DFT results

r²SCAN+rVV10 gives the reaction Mo(CO)3(cht·H)* + H2 → MoH(CO)3(cht·H)* + H* (with that H on an atom that held the fragment) on amorphous SiO2 with 4.1 OH per nm², carrying the product of O-H* + Mo(cht)(CO)3 → O-Mo(CO)3(cht·H)* (in-plane cell area 1.45 nm²) (remark: not checked against measurements; a lower path may exist; one patch of a glass that a learned potential made; the reference surface relaxed to a lower form; the slab has a lower form) a transition-state energy (relative to the separated reactants) of 1.21 eV.
rev-vdW-DF2//r²SCAN+rVV10 gives the reaction [CHO2]* + MoO2Cl2 → Cl* + [CHO2]MoO2Cl at a full inhibitor layer of HCOOH (bound by HCOOH + NH2* → CHO2* + NH3; 4.3 per nm²), less one molecule per cell, on non-crystalline Si₃N₄ with 4.3 surface NH₂ and 4.3 surface NH per square nanometer (in-plane cell area 1.16 nm²) (remark: not checked against measurements; an unconfirmed saddle; its edge-sharing tetrahedra may be unusually reactive; one patch of a glass that a learned potential made; the slab has a lower form) a transition-state energy (relative to the separated reactants) of 0.70 eV and an activation barrier (from the adsorbed state) of 1.59 eV.
optB88-vdW//r²SCAN+rVV10 predicts that the reaction Ru(dmpd)2 → C14H21Ru* + H* (by C-H scission; Ru(dmpd)2 = bis(2,4-dimethylpentadienyl)ruthenium) at a full inhibitor layer of (dimethylamino)trimethylsilane (bound by SiMe3(NMe2) → SiC5H14N* + ½ H2; 1.9 per nm²) on bare Ru(0001) (1.57 nm² cell) (remark: not checked against measurements; an unconfirmed saddle; the inhibitors move aside, over an unknown barrier) has a transition-state energy (relative to the separated reactants) of 0.85 eV, an activation barrier (from the adsorbed state) of 1.48 eV and a shift of the transition-state energy by the inhibitor (inhibited less uninhibited surface, each at its best site) of 3.45 eV.
r²SCAN+rVV10 gives the reaction HfCp(NMe2)3 → C11H22HfN3* + H* (by C-H scission; HfCp(NMe2)3 = (cyclopentadienyl)tris(dimethylamido)hafnium) at a full inhibitor layer of pyridine (bound by pyridine → C5H4N* + ½ H2; 4.7 per nm²) on bare W(110) (1.48 nm² cell) (remark: not checked against measurements) a transition-state energy (relative to the separated reactants) of 2.22 eV, an activation barrier (from the adsorbed state) of 2.93 eV and a shift of the transition-state energy by the inhibitor (inhibited less uninhibited surface, each at its best site) of 5.43 eV.